Calculations on a C atom (in CH3Ga; bonded to 3 H and Ga) of reacted GaMe3 (split into CH3Ga (on Ir) and 2 × CH3 (on Ir)) on Ir(111), with a quarter layer of O in fcc hollows (2×2) (coverage 0.98 per nm²) with r2SCAN+rVV10 (remark: other products may be lower) yield a d(C–H) of 1.09 Å, a d(C–Ga) of 1.93 Å and a height z (z = 0 at the top heavy atom of the adsorbate-free surface) of 2.7 Å.
Calculations on a C atom (in CH3; bonded to 3 H, and to Ga of the surface) of reacted GaMe3 (split into C2H6Ga (on As) and CH3 (on Ga)) on pristine GaAs(110) (adsorbed at a surface density of 0.74 × 10¹⁴ per cm²) with r2SCAN+rVV10 (remark: other products may be lower) yield a d(C–H) of 1.09 Å, an adsorbate–substrate bond distance d(C–Ga) of 1.97 Å and a height z (z = 0 at the top heavy atom of the adsorbate-free surface) of 1.6 Å.
Calculations on a C atom (in C7H6O; bonded to H, O and C, and to O of the surface) of reacted benzaldehyde (inserted into a surface Si-O bond) on non-crystalline SiO2 carrying 4.1 OH per nm² of surface (adsorbed at a surface density of 0.69 × 10¹⁴ per cm²) with r2SCAN+rVV10 (remark: one small patch, and a learned potential made the glass; the surface is metastable, as it has a lower form; other products may be lower) yield a d(C–H) of 1.10 Å, a d(C–O) of 1.43 Å, a bonded C–C distance of 1.50 Å, an adsorbate–substrate bond distance d(C–O) of 1.40 Å and a height z (z = 0 at the top heavy atom of the adsorbate-free surface) of -1.1 Å.
Calculations on a C atom (bonded to H, C and S, and to Ru of the surface; one of 2 alike) of intact adsorbed thiophene on pristine RuAl(110) (adsorbed at a surface density of 1.00 × 10¹⁴ per cm²) with r2SCAN+rVV10 (remark: at best metastable, as a reacted form is lower) yield a d(C–H) of 1.10 Å, a bonded C–C distance of 1.52 Å, a d(C–S) of 1.87 Å, an adsorbate–substrate bond distance d(C–Ru) of 2.15 Å and a height z (z = 0 at the top heavy atom of the adsorbate-free surface) of 1.8 Å.